Simulation summary

| Crystal | Case | Functional | Remark | Result |
|---|---|---|---|---|
| clean Ru(0001) | ordered monolayer of the amine C6H7N (R-NH2 → RNH2*, R = phenyl), 3.97 molecules per nm², 2 per cell | optB88-vdW on rev-vdW-DF2 geometries | this kind of calculation missed its lab check; such changes were mostly too negative; noisy by about 0.05 eV | change in work function on coating -2.24 eV |
| bare TiN(100) | ordered monolayer of the phosphonic acid C12H11O3P (R-PO(OH)2 → RPO3H* + ½ H2, R = biphenyl-4-yl), 4.48 molecules per nm², 2 per cell | r²SCAN+rVV10 on rev-vdW-DF2 geometries | this kind of calculation missed its lab check; such changes were mostly too negative | change in work function on coating 0.12 eV |
| clean Cu<sub>2</sub>O(111) | ordered monolayer of the phosphonic acid C11H25O3P (R-PO(OH)2 → RPO3H* + H*, R = undecyl, H* on a surface anion), 4.84 molecules per nm², 3 per cell | rev-vdW-DF2 | this kind of calculation missed its lab check; such changes were mostly too negative; a non-stoichiometric surface may be more stable; not every molecule is bonded to the surface; protons moved, so the layer isn't quite the equation's product; includes a rearrangement of the surface | change in work function on coating (the step in the vacuum level, with no band bending) -1.05 eV |
| bare Mo(110) | ordered monolayer of the alkyne C6H10 (R-C≡CH → RCC* + ½ H2, R = butyl), 3.58 molecules per nm², 1 per cell | BEEF-vdW on rev-vdW-DF2 geometries | this kind of calculation missed its lab check; such changes were mostly too negative | change in work function on coating -0.73 eV |
| clean Cu(111) | ordered monolayer of the thiol C7H8S (R-SH → RS* + ½ H2, R = benzyl), 3.64 molecules per nm², 1 per cell | BEEF-vdW on rev-vdW-DF2 geometries | this kind of calculation missed its lab check; without the metal adatoms that real thiolates bind; such changes were mostly too negative | change in work function on coating -0.95 eV |
| bare Co(0001) | ordered monolayer of the phosphonic acid C8H19O3P (R-PO(OH)2 → RPO3* + H2, R = octyl), 3.81 molecules per nm², 1 per cell | optB88-vdW on rev-vdW-DF2 geometries | this kind of calculation missed its lab check; such changes were mostly too negative; noisy by about 0.05 eV | change in work function on coating -0.78 eV |
| bare monoclinic HfO2(-111) | ordered monolayer of the thiol C11H22S (R-SH → RS* + H*, R = undec-10-enyl, H* on a surface anion), 4.58 molecules per nm², 2 per cell | rev-vdW-DF2 | this kind of calculation missed its lab check; such changes were mostly too negative; protons moved, so the layer isn't quite the equation's product | change in work function on coating (the step in the vacuum level, with no band bending) -0.48 eV |
| clean W(110) | ordered monolayer of the sulfonic acid C10H5F17O3S (R-SO3H → RSO3* + ½ H2, R = 1H,1H,2H,2H-perfluorodecyl), 2.83 molecules per nm², 1 per cell | BEEF-vdW on rev-vdW-DF2 geometries | this kind of calculation missed its lab check; such changes were mostly too negative | change in work function on coating -1.87 eV |